Computed values

formula & system & functional & Hirshfeld spin population on each H atom \\
\hline
gaseous Zr(O)H2⁺ & doublet, rearranged, cation of: dihydridooxozirconium & ωB97X-D3(BJ) & 0.00 \\